Calculated properties

Q: What does r2SCAN+rVV10 give for Y$_{4}$SbTe$_{7}$ [P-4m2, No. 115]?
A: The interband ε$_{2}$ at 3 eV is 12 and the interband ε$_{2}$ at 5 eV is 12.